First-principles data

With B3LYP-D4/C-PCM, we obtain for the third transition state in the aqueous cleavage of the Ge-Si bond of Ge(SiH3)(OH)F-SiH3 (a cluster model of SiGe) by water (3 further explicit waters, in pure water, associative path; at this point: 2 H transfers) a Ge(central)–Si(leaving) bond length of 4.107 Å and an unsigned wavenumber of the imaginary mode of 916 1/cm.
Calculations on the third transition state in the aqueous oxidation of the Ge-Si bond of GeH(OH)2-SiH3 (a cluster model of SiGe) by H2O2 with HF (3 further explicit waters, etchant at 1 mol/L, its parts already together, multistep oxidation; at this point: 2 H transfers) with B3LYP-D4/C-PCM yield a Ge(central)–Si(leaving) bond length of 5.917 Å and an unsigned wavenumber of the imaginary mode of 535 1/cm.
With B3LYP-D4/C-PCM, we obtain for the aqueous HF2⁻ cleavage transition state of the Ge-Si bond in the GeH2(SiH3)-SiH3 cluster model of SiGe (6 further explicit waters, etchant at 1 mol/L, direct path with no adduct; at this point: Si-F forms, Ge-F forms, Ge-Si breaks and H transfer) a Ge(central)–Si(leaving) bond length of 3.261 Å, an unsigned wavenumber of the imaginary mode of 506 1/cm, an incipient Ge–F bond length of 1.888 Å and an attack angle relative to the bond to the leaving group of 168 deg.